First-principles data

Formula & Theory & Remark & Static dielectric constant ε0 \\
\hline
amorphous Sb38S62 & r²SCAN & - & 15.739 \\
amorphous As17Te83 & r²SCAN & - & 25.911 \\
amorphous Se-Ge-In (37 at.% Ge and 20 at.% In, balance Se) & r²SCAN & a learned potential made the glass & 23.748 \\
amorphous Se-Sb (9 at.% Sb, balance Se) & r²SCAN & - & 9.088 \\
amorphous Te-As (11 at.% As, balance Te) & r²SCAN & - & 35.077 \\
amorphous Te-Ge-As (25 at.% Ge and 7 at.% As, balance Te) & r²SCAN & a learned potential made the glass & 22.468 \\
amorphous Bi61Nb39 oxide & r²SCAN & a learned potential made the glass & 27.810 \\
amorphous Se-Sb-As (25 at.% Sb and 14 at.% As, balance Se) & r²SCAN & - & 18.063 \\
amorphous SbTe9 & r²SCAN & - & 34.395 \\
amorphous Sb27Se73 & r²SCAN & - & 15.803 \\
amorphous Sb13Te49S38 & r²SCAN & - & 21.093 \\
amorphous Se-Te-As-P (21 at.% Te, 18 at.% As and 9 at.% P, balance Se) & r²SCAN & a learned potential made the glass & 13.018 \\